First-principles data

Compound & System & Functional & Remark & Result \\
\hline
diamond (C) & Au at a substitutional site (AuC), charge -1, 2 unpaired electrons & DFT-HSE06 & rough, as its spin state depends on the k-points & d$_{NN}$(Au–C) 1.88 angstrom; k$_{stretch}$(Au–C) for the nearest C 29.8 eV/Å²; 2nd to 4th shortest Au–C interatomic distance 1.90 angstrom; Au–C stretching force constant for the 2nd to 4th nearest C atoms 25.4 eV/Å² \\
3C-SiC & Au-for-Si substitution (AuSi), neutral, 3 unpaired electrons & DFT-r2SCAN & - & shortest Au–C distance around Au (×4) 2.13 angstrom; Au–C bond-stretching force constant (4 nearest C neighbours) 6.2 eV/Å² \\